First-principles data

Calculations on PdK2S3 (C2/m) with r²SCAN+rVV10 (remark: doubtful) yield a hole mass (harmonic mean over directions) of 1.344 m_e.

With DFT (LDA), we obtain for ordered InTe0.5S0.5 (Pmn21) a hole mass (harmonic mean over directions) of 0.413 m_e, a shear modulus (Hill average) of 18.65 GPa, a Young's modulus (Hill average) of 46.92 GPa, a highest zone-centre vibration of the computed cell of 289.2 cm⁻¹, a Poisson's ratio (Hill average) of 0.258 and a longitudinal speed of sound in a polycrystal of 3.078 km/s.

Calculations on AuZrAsO5 (C2/c) with r²SCAN+rVV10 (remark: doubtful) yield a hole mass (harmonic mean over directions) of 2.257 m_e.

Calculations on SrGeSeO6 (P312) with rMGGAC (remark: doubtful) yield a hole mass (harmonic mean over directions) of 5.135 m_e.

Calculations on MgZn5S4Te2 (Cm) with r²SCAN+rVV10 (remark: doubtful) yield a hole mass (harmonic mean over directions) of 0.524 m_e.

With DFT (r2SCAN), we obtain for Hg4BeTe5 (I-4) (remark: doubtful: the gap is so narrow that the bands may be inverted) a hole mass (harmonic mean over directions) of 0.068 m_e.

Calculations on SnYRbBr6 (P312) with vdW-DF2 yield a hole mass (harmonic mean over directions) of 3.711 m_e.

With r²SCAN+rVV10, we obtain for GeBi2S4 (R-3m) (remark: doubtful) a hole mass (harmonic mean over directions) of 0.427 m_e.